First-principles data

Calculations on an O vacancy near the a-Al2O3/monolayer-MoS2 interface (site in the amorphous Al2O3 film, 1.5 Å off interface 1, CN = 3 (Al)) with HISS (remark: one site in one model; one charge is only metastable; includes a wider rearrangement of the stack; not converged with the cell's size; a lower structure may be missing; the same calculation in HSE06 missed its lab check) yield a CTL (+2/0) referenced to the VBM of single-layer MoS2 of 3.12 eV.